Calculated properties

DFT-LDA predicts that monoclinic Ge3SiSn [No. 12] (remark: doubtful: it includes the strain energy of another functional's geometry) has an energy of mixing from SnSi4 and SnGe4 in the C2/m structure of 1.013 meV/atom.